Simulation summary

LDA run on AlGaN2 (Pmmn, no. 59) finished: theoretical bandgap energy = 2.00 eV
r²SCAN run on Ag2PtPd5 (P2/m, no. 10) finished: mass density = 12.67 g/cm³, mean nearest-neighbour distance = 2.778 Å, lattice constant a = 4.807 Å, lattice parameter b = 2.789 Å, unit-cell parameter c = 9.364 Å, cell angle beta (conventional cell) = 100.2 °
PBE0 run on InAsO4 (Cmcm) finished: theoretical direct band gap = 4.312 eV
HSE06 run on Zn2Cd4Se3STe2 (C2, no. 5) (remark: without LO-TO splitting) finished: top zone-centre optical mode = 260 cm^-1